Computed values

## In1 Sb1 [P-3m1, No. 164]
derived from the RPA on formation and cohesion (on r²SCAN's orbitals) results
formation energy of a compound per In atom by the RPA: -0.22 eV

## O3 S1 Te2 [P-6m2, No. 187]
r²SCAN+rVV10 results
volume: 25.5 Å³ per atom